r2SCAN predicts that As1 Cd1 P1 [Pna21] has a ΔHf of -0.1 eV atom⁻¹.
r2SCAN gives the B_i defect in Nb1 O3 Sr1 [Pnma] a change in the cell's net magnetic moment due to a single boron interstitial of 0.00 μ_B.
r2SCAN predicts that the V_Se⁰ defect in ordered InTe0.5Se0.5 [R3m] has a total magnetic moment difference (cell with one vacancy minus perfect cell) of 0.00 μ_B.
r2SCAN predicts that the Ir3 Mg1 Sc2 (100) surface [Cmmm] has an electron work function of 4.3 eV.
r2SCAN predicts that the Ne_i defect in Au1 Pt7 [Fm-3m] has a lattice volume expansion due to a single neon interstitial of 25.4 Å^3 and a change in the cell's net magnetic moment due to a single neon interstitial of 0.00 μ_B.
r2SCANh predicts that O16 Sn7 V1 [R-3] has a volume per atom of 11 Å3/atom.
PBEsol gives the Al3 V1 Zr2 (12-32) surface [R-3m] a surface energy of 2.1 J/m^2.
r2SCAN gives F1 N1 Zr1 [R-3m] a net magnetic moment μ of 0.0 μ_B/atom.